First-principles data

When aluminum diffusion by exchange with a vacancy in TiN (titanium nitride) (Fm-3m, cubic) (occupying the N lattice site, associated with a missing N atom) is calculated with r²SCAN (remark: not checked against measurements; activation energies built on it missed their lab check), the migration barrier (in all three dimensions) is 2.27 eV and the top of the highest hop in which the guest moves (above the lowest guest-vacancy pair) is 1.26 eV.
We ran ωB97M(2)//PBE0-D3(BJ) on the gas-phase reaction WO(OEt)4 → WO(OEt)3 + OEt (remark: not checked against measurements) and found that its bond dissociation enthalpy at 298 K is 373.7 kJ/mol.
When F migration by the interstitial mechanism in Ru (P63/mmc) (in the slowest direction, within the (001) plane) is calculated with RPBE + harmonic transition-state theory on rescaled r2SCAN geometries and vibrations (remark: not checked against measurements; most of the impurity would be trapped at vacancies, so a measured diffusivity would be lower; reaching this path from the most stable site may cost more), the log10 of the diffusivity in m²/s (100 °C) is -17.4, the log10 of the diffusivity in m²/s (400 °C) is -12.5, the log10 of the diffusivity in m²/s (800 °C) is -10.2, the activation energy of diffusion (Arrhenius slope at 400 °C) is 0.81 eV and the log10 of the diffusion prefactor D0 in m²/s (400 °C) is -6.4.
We ran r2SCAN ΔSCF on r2SCAN+rVV10 geometries on a surface Mo atom (bonded to 10 Mo, and to N and Hf of the adsorbate; 0.2 Å above the adsorbate-free surface's top heavy atom) beside the adsorbed product of the step Hf(NMe2)4 → Hf(NMe2)3* + NMe2* on pristine Mo(110) (at a coverage of 0.89/nm²) (remark: its lab check passed, but had no case like this; the product may have lower forms) and found that its core-level Mo 3d5/2 binding energy (from the Fermi level, calibrated to one measured line) is 227.86 eV, its core-level Mo 3d5/2 binding-energy shift (relative to the substrate's own line) is -0.04 eV, its initial-state part of the Mo 3d5/2 shift (relative to the substrate's own line) is 0.07 eV and its final-state (screening) part of the Mo 3d5/2 shift (relative to the substrate's own line) is -0.11 eV.